{"compound": "BaRhZn3", "space_group": "Pm-3m", "method": "DFT-r2SCAN", "reflectance (450 nm) [%]": 35, "reflectance (550 nm) [%]": 33, "reflectance (633 nm) [%]": 32, "reflectance (650 nm) [%]": 32}
{"compound": "Y6Cu5Al", "space_group": "Cmmm", "method": "DFT-r2SCAN", "reflectance (450 nm) [%]": 38, "reflectance (550 nm) [%]": 43, "reflectance (633 nm) [%]": 46, "reflectance (650 nm) [%]": 47}
{"compound": "SrCa2Au2", "space_group": "Cmc21", "method": "DFT-r2SCAN", "reflectance (450 nm) [%]": 58, "reflectance (550 nm) [%]": 71, "reflectance (633 nm) [%]": 70, "reflectance (650 nm) [%]": 70}
{"compound": "La6CoSn2", "space_group": "Fm-3m", "method": "DFT-r2SCAN", "reflectance (450 nm) [%]": 54, "reflectance (550 nm) [%]": 44, "reflectance (633 nm) [%]": 50, "reflectance (650 nm) [%]": 51}
{"compound": "CaAgAuAl2", "space_group": "Imm2", "method": "DFT-r2SCAN", "reflectance (450 nm) [%]": 57, "reflectance (550 nm) [%]": 68, "reflectance (633 nm) [%]": 71, "reflectance (650 nm) [%]": 71}
{"compound": "dhcp Cu", "method": "DFT-r2SCAN", "reflectance (450 nm) [%]": 63, "reflectance (550 nm) [%]": 71, "reflectance (633 nm) [%]": 71, "reflectance (650 nm) [%]": 71}
{"compound": "La2YCoIn", "space_group": "P4/mmm", "method": "DFT-r2SCAN", "reflectance (450 nm) [%]": 51, "reflectance (550 nm) [%]": 47, "reflectance (633 nm) [%]": 50, "reflectance (650 nm) [%]": 49}
{"compound": "La2Ni2Te", "space_group": "P-6m2", "method": "r2SCAN+rVV10", "reflectance (450 nm) [%]": 44, "reflectance (550 nm) [%]": 44, "reflectance (633 nm) [%]": 44, "reflectance (650 nm) [%]": 44}
{"compound": "Au2AgGe", "space_group": "Fm-3m", "method": "DFT-r2SCAN", "reflectance (450 nm) [%]": 69, "reflectance (550 nm) [%]": 64, "reflectance (633 nm) [%]": 62, "reflectance (650 nm) [%]": 62}
{"compound": "V5Zn", "space_group": "Cmmm", "method": "DFT-r2SCAN", "reflectance (450 nm) [%]": 50, "reflectance (550 nm) [%]": 52, "reflectance (633 nm) [%]": 54, "reflectance (650 nm) [%]": 55}
{"compound": "Sn4SbTeSe2", "space_group": "P2/m", "method": "r2SCAN+rVV10", "reflectance (450 nm) [%]": 70, "reflectance (550 nm) [%]": 70, "reflectance (633 nm) [%]": 70, "reflectance (650 nm) [%]": 70}
{"compound": "Hf2Te3", "space_group": "R-3", "method": "r2SCAN+rVV10", "reflectance (450 nm) [%]": 33, "reflectance (550 nm) [%]": 37, "reflectance (633 nm) [%]": 34, "reflectance (650 nm) [%]": 34}
{"compound": "Ba2Pd3ZnGe4", "space_group": "P-4m2", "method": "DFT-r2SCAN", "reflectance (450 nm) [%]": 41, "reflectance (550 nm) [%]": 57, "reflectance (633 nm) [%]": 58, "reflectance (650 nm) [%]": 59}
{"compound": "PbSn2Se3", "space_group": "P-3m1", "method": "r2SCAN+rVV10", "reflectance (450 nm) [%]": 64, "reflectance (550 nm) [%]": 59, "reflectance (633 nm) [%]": 58, "reflectance (650 nm) [%]": 58}
{"compound": "MnRhIr2", "space_group": "I4/mmm", "method": "DFT-r2SCAN", "reflectance (450 nm) [%]": 67, "reflectance (550 nm) [%]": 67, "reflectance (633 nm) [%]": 71, "reflectance (650 nm) [%]": 71}
{"compound": "ZrNiPtZn", "space_group": "I-4m2", "method": "DFT-r2SCAN", "reflectance (450 nm) [%]": 52, "reflectance (550 nm) [%]": 52, "reflectance (633 nm) [%]": 55, "reflectance (650 nm) [%]": 55}
{"compound": "Mg3Ni4As4", "space_group": "Immm", "method": "DFT-r2SCAN", "reflectance (450 nm) [%]": 39, "reflectance (550 nm) [%]": 43, "reflectance (633 nm) [%]": 43, "reflectance (650 nm) [%]": 44}
{"compound": "Fe4NiGe2", "space_group": "R-3m", "method": "DFT-r2SCAN", "reflectance (450 nm) [%]": 49, "reflectance (550 nm) [%]": 53, "reflectance (633 nm) [%]": 53, "reflectance (650 nm) [%]": 55}
{"compound": "LaY2MgCo", "space_group": "P4/mmm", "method": "DFT-r2SCAN", "reflectance (450 nm) [%]": 51, "reflectance (550 nm) [%]": 54, "reflectance (633 nm) [%]": 58, "reflectance (650 nm) [%]": 59}
{"compound": "BaCaAu5Si2", "space_group": "P4/mmm", "method": "DFT-r2SCAN", "reflectance (450 nm) [%]": 42, "reflectance (550 nm) [%]": 50, "reflectance (633 nm) [%]": 56, "reflectance (650 nm) [%]": 56}
{"compound": "CaPd7Sb2", "space_group": "I4/mmm", "method": "DFT-r2SCAN", "reflectance (450 nm) [%]": 54, "reflectance (550 nm) [%]": 53, "reflectance (633 nm) [%]": 57, "reflectance (650 nm) [%]": 57}
{"compound": "Y4PtAl", "space_group": "F-43m", "method": "DFT-r2SCAN", "reflectance (450 nm) [%]": 57, "reflectance (550 nm) [%]": 56, "reflectance (633 nm) [%]": 51, "reflectance (650 nm) [%]": 50}
{"compound": "Sr2Pt4InAs3", "space_group": "P-4m2", "method": "DFT-r2SCAN", "reflectance (450 nm) [%]": 36, "reflectance (550 nm) [%]": 48, "reflectance (633 nm) [%]": 51, "reflectance (650 nm) [%]": 51}
{"compound": "CaYIrAg", "space_group": "P4mm", "method": "DFT-r2SCAN", "reflectance (450 nm) [%]": 41, "reflectance (550 nm) [%]": 55, "reflectance (633 nm) [%]": 61, "reflectance (650 nm) [%]": 62}